First-principles data

At the DFT-r2SCAN level, PbSO<sub>4</sub> (space group Pnma) shows a closest S–O contact distance of 1.46 Å and a closest Pb–O contact distance of 2.43 Å.
At the DFT-r2SCAN level, MnCo<sub>2</sub>GaN (space group P4/mmm) shows a closest Co–N contact distance of 1.88 Å, a closest Mn–N contact distance of 1.92 Å and a closest Mn–Ga contact distance of 2.67 Å.
According to DFT-r2SCAN, La<sub>2</sub>Pt<sub>4</sub>Zn<sub>3</sub>Sn (space group P-4m2) has a closest Pt–Zn contact distance of 2.48 Å, a closest Pt–Sn contact distance of 2.65 Å and a closest La–Zn contact distance of 3.31 Å.
At the r2SCAN+rVV10 level, Sr<sub>4</sub>Sn<sub>2</sub>Bi<sub>5</sub> (space group P2/m) shows a smallest tin–tin separation d<sub>min</sub> of 2.84 Å, a closest Sn–Bi contact distance of 3.05 Å, a smallest bismuth–bismuth separation d<sub>min</sub> of 3.22 Å, a closest Sr–Bi contact distance of 3.41 Å and a closest Sr–Sn contact distance of 3.47 Å.
At the DFT-r2SCAN level, B2 PrMg shows a closest Pr–Mg contact distance of 3.40 Å.
According to r2SCAN+rVV10, CuSbSe2 (space group Cm) has a closest Cu–Se contact distance of 2.33 Å and a closest Sb–Se contact distance of 2.56 Å.
According to DFT-r2SCAN, K₂UTe₃O₁₂ (space group R-3m, rhombohedral) has a closest Te–O contact distance of 1.93 Å, a closest U–O contact distance of 2.14 Å and a closest K–O contact distance of 3.06 Å.
According to r2SCAN+rVV10, C<sub>10</sub>H<sub>5</sub>ClO<sub>3</sub> (space group P-1) has a closest C–H contact distance of 1.08 Å, a closest C–O contact distance of 1.22 Å, a smallest carbon–carbon separation d<sub>min</sub> of 1.36 Å and a closest C–Cl contact distance of 1.73 Å.
According to DFT-r2SCAN, Ba<sub>2</sub>CuAgAu<sub>6</sub> (space group C2/m) has a closest Cu–Au contact distance of 2.58 Å, a closest Ag–Au contact distance of 2.76 Å and a closest Ba–Au contact distance of 3.27 Å.
At the r2SCAN+rVV10 level, LaSnOTe<sub>2</sub> (space group P4/nmm) shows a closest La–O contact distance of 2.40 Å and a closest Sn–Te contact distance of 2.75 Å.
According to r2SCAN+rVV10, C15H13Br3N2O3 (space group P-1) has a closest H–O contact distance of 0.98 Å, a closest H–N contact distance of 1.03 Å, a closest C–H contact distance of 1.08 Å, a closest C–O contact distance of 1.23 Å, a closest C–N contact distance of 1.29 Å and a smallest carbon–carbon separation d<sub>min</sub> of 1.38 Å.
According to DFT-r2SCAN, Y<sub>4</sub>Rh<sub>2</sub>Zn<sub>5</sub> (space group P2/m) has a smallest zinc–zinc separation d<sub>min</sub> of 2.59 Å, a closest Rh–Zn contact distance of 2.64 Å and a closest Y–Rh contact distance of 2.72 Å.
At the DFT-r2SCAN level, LaPd6Sb3 (space group P1) shows a closest Pd–Sb contact distance of 2.60 Å and a closest La–Pd contact distance of 3.04 Å.
According to r2SCAN+rVV10, C<sub>18</sub>H<sub>26</sub>CuN<sub>4</sub>O<sub>8</sub>S<sub>2</sub> (space group P-1) has a closest N–H contact distance of 1.02 Å, a closest H–C contact distance of 1.08 Å, a closest C–O contact distance of 1.26 Å, a closest N–C contact distance of 1.32 Å, a smallest carbon–carbon separation d<sub>min</sub> of 1.38 Å and a closest O–S contact distance of 1.45 Å.
According to r2SCAN+rVV10, C<sub>10</sub>H<sub>4</sub>O<sub>2</sub>S<sub>4</sub> (space group P-1) has a closest C–H contact distance of 1.08 Å, a closest C–O contact distance of 1.23 Å, a smallest carbon–carbon separation d<sub>min</sub> of 1.37 Å, a closest C–S contact distance of 1.75 Å and a smallest sulfur–sulfur separation d<sub>min</sub> of 2.04 Å.
At the DFT-r2SCAN level, Mg3HfPd4 (space group P4/mmm) shows a closest Mg–Pd contact distance of 2.74 Å and a closest Hf–Pd contact distance of 2.80 Å.
At the r2SCAN+rVV10 level, Ba<sub>2</sub>CaPbSe<sub>4</sub> (space group P2/m) shows a closest Ca–Se contact distance of 3.04 Å, a closest Pb–Se contact distance of 3.11 Å and a closest Ba–Se contact distance of 3.22 Å.
According to r2SCAN+rVV10, GdLuSb<sub>2</sub> (space group R-3m) has a closest Lu–Sb contact distance of 3.04 Å and a closest Gd–Sb contact distance of 3.10 Å.
At the r2SCAN+rVV10 level, C<sub>16</sub>H<sub>32</sub>N<sub>8</sub>O<sub>4</sub>PtS<sub>4</sub> (space group P-1) shows a closest N–H contact distance of 1.02 Å, a closest H–C contact distance of 1.09 Å, a closest C–O contact distance of 1.25 Å, a closest N–C contact distance of 1.33 Å, a closest C–S contact distance of 1.72 Å and a closest Pt–S contact distance of 2.32 Å.
According to r2SCAN+U, AgFeF<sub>5</sub> (space group C2/c) has a closest Fe–F contact distance of 1.90 Å and a closest Ag–F contact distance of 2.07 Å.
According to r2SCAN+rVV10, ordered Sn<sub>2</sub>Se<sub>0.5</sub>S<sub>2.5</sub> (space group C2/m) has a closest Sn–S contact distance of 2.55 Å and a closest Sn–Se contact distance of 2.83 Å.
According to DFT-r2SCAN, Sc2V4In3C3 (space group C2/c) has a closest V–C contact distance of 2.02 Å, a closest Sc–C contact distance of 2.28 Å and a smallest indium–indium separation d<sub>min</sub> of 2.89 Å.
According to r2SCAN+rVV10, LaMo<sub>6</sub>Te<sub>8</sub> (space group R-3) has a smallest molybdenum–molybdenum separation d<sub>min</sub> of 2.69 Å, a closest Mo–Te contact distance of 2.69 Å and a closest La–Te contact distance of 3.10 Å.
According to DFT-r2SCAN, La<sub>3</sub>Ni<sub>2</sub>Pd<sub>2</sub>Si<sub>4</sub> (space group Immm) has a closest Ni–Si contact distance of 2.31 Å, a closest Pd–Si contact distance of 2.50 Å, a closest La–Si contact distance of 3.11 Å and a closest La–Ni contact distance of 3.18 Å.